First-principles data

According to transition-state theory on r2SCAN+rVV10 (no better than guessing on published processes), the initial uptake of MoCl5 after the inhibitor p-toluidine (100 Pa; a full layer wherever it stays) on bare W(110) versus amorphous Si3N4 with surface densities of 4.3 nm⁻² NH2 and 4.3 nm⁻² NH (precursor pressure at the surface 10 Pa) (remark: this method missed its lab check on sticking probabilities; first steps on ideal surfaces, not a film's selectivity; one patch of a glass that a learned potential made; the slab has a lower form; this approach missed its lab check on selectivity; uptake on Si3N4 may be too high; uptake on W(110) may be too high) has a log10 of the W(110)/Si3N4 uptake rate ratio at 250 °C of 0.0, a log10 of the W(110)/Si3N4 uptake rate ratio at 400 °C of 0.1 and a log10 of the W(110)/Si3N4 uptake rate ratio at 550 °C of 0.5.